{"formula": "NiGa2S4", "sg": "P-3m1", "case": "freestanding sheet, 2-layer stack", "xc": "vdW-DF-cx", "vacuum work function [eV]": 4.30}
{"formula": "cubic ZrC", "case": "(001) surface plane, 11.8 Å thick", "xc": "PBE", "vacuum work function [eV]": 4.07, "observed": "ZrC (Fm-3m): work function = 3.8 eV"}
{"formula": "Lu3Pt2NiBi3", "sg": "Imm2", "case": "(010) surface plane, 20.6 Å thick", "xc": "PBE", "vacuum work function [eV]": 3.64}
{"formula": "VSe2", "case": "freestanding sheet, at an in-plane biaxial strain of +1.6%", "xc": "r²SCAN", "remark": "doubtful", "vacuum work function [eV]": 5.02}